HSE06 ΔSCF on r2SCAN geometries run on a-InGaZnO4 (cooling rate 270 K/ps), metal atom (of those within 4 Å) whose 1s level changes most at interstitial H (charge +1) (remark: not checked against measurements; a learned potential made the glass; most sites include a lasting rearrangement of the glass) finished: scatter (1σ) of the core-level In 3d binding-energy shift (over 9 sites where that is In) = 0.27 eV